cubic NbKSe3 (Pm-3m, No. 221)
functional: vdW-DF3-opt2
theoretical band gap Eg: 0.00 eV

Hf2Pt2GaBi (P-4m2)
functional: QSGW
theoretical band gap Eg: 0.84 eV

MgPb3Sn2S6 (P3m1)
functional: PBE0
theoretical band gap Eg: 0.88 eV

orthorhombic NbTaLi2O6 (Imm2, No. 44)
functional: DD-r2SCANH
theoretical band gap Eg: 4.92 eV

rhombohedral CoFe7 (R-3m, No. 166)
functional: HSE
theoretical band gap Eg: 0.00 eV

Sr2MoAgO6 (C2/m)
functional: SCAN
theoretical band gap Eg: 0.00 eV

tetragonal AlZn2Au4 (I4/mmm, No. 139)
functional: r²SCAN
theoretical band gap Eg: 0.00 eV

tetragonal CoGe2 (I4/mcm, No. 140)
functional: r²SCAN
theoretical band gap Eg: 0.00 eV
lab value: CoGe2 (phase not stated): band gap = 0 eV (metallic, no gap)

α-Zn3P2 (P42/nmc), -2% biaxial strain in the (001) plane
functional: GW (G₀W₀@r2SCAN)
theoretical band gap Eg: 0.86 eV
lab value: unstrained Zn3P2 (P42/nmc): band gap = 1.5 eV

orthorhombic Cd2BeSeTe2 (Imm2, No. 44)
functional: HSE
theoretical band gap Eg: 1.77 eV

brookite TiO2 (Pbca, No. 61), under +6.75% shear between [010] and [001]
functional: B3LYP
theoretical band gap Eg: 4.33 eV
lab value: unstrained TiO2 (brookite, Pbca): band gap = 3.2 eV (direct)

trigonal Ga8Se5S3 (P3m1, No. 156)
functional: HSE06+D3
theoretical band gap Eg: 2.06 eV